DFT results

SnCd₃Se₄ (100) surface (space group I4̄2m), 9.4 Å film by AM05 -> electron affinity 5.02 eV
YSc2N3 (space group Cmcm), (100) surface, 17.1 Å film by DFT (PBEsol) -> electron affinity 2.72 eV
CdPb₄S₅ (100) surface (space group Immm), 8.2 Å film by HSE12s -> electron affinity 3.09 eV
CeSr₂O₄ (100) surface (space group Pbam), 6.1 Å film by DFT (PBEsol) -> electron affinity 2.75 eV